We ran rev-vdW-DF2 on the step in which adsorbed Al(CH<sub>3</sub>)<sub>2</sub>Cl and adsorbed RhCl(CO)<sub>2</sub> react to give adsorbed Al(CH<sub>3</sub>)<sub>2</sub>Cl<sub>2</sub> and adsorbed Rh(CO)<sub>2</sub> on Al/Rh-terminated RhAl(110) (remark: this method missed its lab check; close to its periodic image, so may depend on the cell's size; only an estimate, as no saddle converged; further bonds break past the saddle) and found that its transition-state energy relative to the separately adsorbed reactants is 0.65 eV.
When an isolated Ru adatom on Mo(110) with 25% Pt in the top layer is calculated with RPBE (remark: not checked against measurements; the added element's arrangement is assumed), the activation energy for adatom hopping along the easiest direction is 1.008 eV and the E<sub>a</sub> for exchange with a surface atom is 0.818 eV.
When the gas-phase dissociative electron attachment e⁻ + GeFBr2 → GeFBr⁻ + Br is calculated with PBE0-D3(BJ)//ωB97X-D3(BJ) (remark: not checked against measurements), the thermodynamic threshold (T = 0 K) is 0.17 eV.
When the gas-phase dissociative ionization e⁻ + Ta(NEt)Br3 → TaBr3 + NEt⁺ (rearranged) + 2 e⁻ is calculated with PBE0-D3(BJ)//ωB97X-D3(BJ) (remark: not checked against measurements; a ground state's spin is unsure), the thermodynamic threshold (T = 0 K) is 13.04 eV.
When Hf<sub>0.5</sub>Zr<sub>0.5</sub>O<sub>2</sub>:Si (polar orthorhombic, Pca2_1) with Si on 3.12% of cation sites and 1.56% of O sites vacant, the vacancies uncompensated (stress-free, one quasi-random Zr16Hf15SiO63 cell, single domain, axis 1 the long one and 3 along the polarization as counted from fluorite) is calculated with HSE06 (remark: not checked against measurements), the piezoelectric coefficient e<sub>33</sub> is -1.12 C m⁻², the piezoelectric coefficient e<sub>31</sub> is -1.87 C m⁻², the piezoelectric coefficient e<sub>32</sub> is -1.57 C m⁻², the piezoelectric coefficient e<sub>15</sub> is -0.30 C m⁻² and the piezoelectric coefficient e<sub>24</sub> is 0.58 C m⁻².
When the band of the Ge-H stretch of GeH bonded to three Ge (5 modes per cell) at the reacting site before the step Ge-H* + Hf(NEtMe)4 → Ge-Hf(NEtMe)3* + HNEtMe on Ge(100)-(2×1):H with one H bonded to each Ge of every dimer (1.3 nm² cell) is calculated with r2SCAN+rVV10, the intensity-weighted centroid of the harmonic frequencies is 2059 cm-1, the anharmonic wavenumber ν̃_anh (Morse approximation) is 1977 cm-1 and the harmonic band position after H → D exchange is 1466 cm-1.
We ran PBE0-D3(BJ)/SMD//B3LYP-D4 on Si–N hydrolysis (cluster: Si(NH<sub>2</sub>)<sub>3</sub>-N(CH<sub>3</sub>)<sub>2</sub>, model for: SiCN, reagent and solvent: water) (3 further explicit waters, in pure water, associative path) (remark: this method missed its lab check; the change with temperature is unreliable; ωB97M-V's Si-N barriers are far below those from measured etch rates) and found that its common logarithm of the transition-state theory (TST) rate per bond per second in pure water at 80 °C is 3.4 and its common logarithm of the transition-state theory (TST) rate per bond per second in pure water at 160 °C is 3.7.
We ran r2SCAN+rVV10//rev-vdW-DF2 on the reaction Ta(N(CH3)2)2(NH3)* → Ta(N(CH3)2)2* + NH3* on N-terminated ε-TaN(10-11) (remark: this method puts whole depositions too far uphill) and found that its reaction energy at infinite separation of the adsorbed species is -0.53 eV.